First-principles data

DFT-HSE06 run on ZnMg2Te3O12 in #13 finished: volume = 11.1 A^3/atom
DFT-r2SCAN run on Cs5SbO5 in #33, non-spin-polarized finished: volume = 27.2 A^3/atom